formula  space group  system  method  result  measured
BiTa<sub>3</sub>O<sub>9</sub>  Pnma  -  r²SCAN+rVV10  net moment 0.00 μB per atom  -
Mn3Fe  Pmmm  (012) surface  r²SCAN+rVV10  work function 4.59 eV  -
Th<sub>2</sub>Hg  I4/mcm  -  r²SCAN+rVV10  density 12.56 g/cm³; energy above competing phases -15 meV/atom; cohesive energy 4.65 eV/atom; states at Fermi level 1.03 per eV per atom  -
CaTaN<sub>2</sub>  R-3m  -  r²SCAN  shear modulus 158 GPa; Young's modulus 380 GPa  -
Chevrel-phase YMo<sub>6</sub>S<sub>8</sub>  -  (10-11) surface  r²SCAN  surface energy 0.63 J/m²  -
BaPbTeO<sub>6</sub>  P312  temperature: 300, grain: 20, mass of: Pb, mass: 72.6  Boltzmann equation in r²SCAN, with Pb's mass set to 72.6  share of the lattice thermal conductivity that is tunnelling between modes at 300 K by the Boltzmann equation in r2SCAN, with one element's mass changed 3.64 %; share of the heat-carrying phonons' scattering that is by four-phonon collisions at 300 K by the Boltzmann equation in r2SCAN, with one element's mass changed 7.4 %; free path beyond which half of the heat is carried at 300 K by the Boltzmann equation in r2SCAN, with one element's mass changed 21.8 nm; lattice thermal conductivity along a at 300 K by the Boltzmann equation in r2SCAN, with one element's mass changed 4.67 W/(m K); lattice thermal conductivity along b at 300 K by the Boltzmann equation in r2SCAN, with one element's mass changed 4.67 W/(m K); lattice thermal conductivity along c at 300 K by the Boltzmann equation in r2SCAN, with one element's mass changed 2.99 W/(m K)  -
Zr<sub>4</sub>CN<sub>3</sub>  R-3m  -  linear response in r²SCAN  electron-phonon coupling λ 0.674  -
Cu<sub>2</sub>ZnGeSe<sub>2</sub>S<sub>2</sub>  C2  -  Boltzmann equation in r²SCAN  share of the lattice thermal conductivity that is tunnelling between modes at 300 K by the Boltzmann equation in r2SCAN 1.53 %; ratio of the lattice thermal conductivity in r2SCAN at 300 K in the best direction to that in the worst 1.03; lattice thermal conductivity in r2SCAN at 300 K in the worst direction 6.40 W/(m K); mean width of the phonons, as a share of their frequency, in r2SCAN at 300 K 2.3 %; mean lattice thermal conductivity at 300 K by the Boltzmann equation in r2SCAN 6.47 W/(m K)  -
Y<sub>6</sub>Se<sub>2</sub>S<sub>3</sub>  C2/m  -  r²SCAN+rVV10  net moment 0.00 μB per atom  -
Ba<sub>4</sub>Ga<sub>4</sub>SnSe<sub>12</sub>  P-42<sub>1</sub>c  -  r²SCAN+rVV10  density 5.20 g/cm³; energy above competing phases -6 meV/atom; cohesive energy 4.11 eV/atom  density = 5.221 g/cm³ (tetragonal, calculated from X-ray cell)
SiS2  P21/c  -  HSE  calculated band gap 3.97 eV  -
FeCo<sub>7</sub>  Fm-3m  -  r²SCAN  bulk modulus 205 GPa  -